Calculated properties

With HSE06, we obtain for an O vacancy with added F near the interface of Al2O3 on As-terminated GaAs(001) (1.8 Å into the amorphous Al2O3 from interface 1, the upper As-terminated (001) face of GaAs against Al2O3) (remark: one site in one model; not checked against measurements) a F passivation (binding) energy vs. interstitial F at 5.4 Å depth in amorphous Al2O3, E_F − E_V = 0 in GaAs, positive if bound of 1.72 eV.